Within DFT-r2SCAN, an In atom (bonded to 6 O; 3.67 Å from the defect) at an O vacancy (charge +2; the missing O was bonded to 1 In, 1 Ga and 2 Zn; nearest metals In at 2.4 Å, Zn at 2.4 Å, Ga at 2.6 Å, Zn at 3.0 Å and Zn at 3.2 Å) in amorphous phase of InGaZnO4 (270 K/ps quench) (remark: such values missed their lab check, which had only other elements; a learned potential made the glass) is found to have an indium-115 quadrupolar coupling C_Q of 97 MHz and an electric-field-gradient (EFG) asymmetry η of 0.06.